Calculated properties

Cd3HgTe4 (R3m) (+0.75% uniaxial strain along [1-100]) was studied in PET-OMat-S (machine-learned potential), where its V/N equals 36.6 Å^3/atom.

Within GGA-PBEsol, CuPt2Zn (I-4m2) is found to have a Debye temperature Θ_D from the average sound velocity of 235.6 K.